According to rVV10, Fe2Pd5Pt [I4/mmm] (remark: doubtful: it includes the strain energy of another functional's geometry) has an energy of mixing from FePt3 and FePd3 in the Pm-3m structure of -7.788 meV/atom.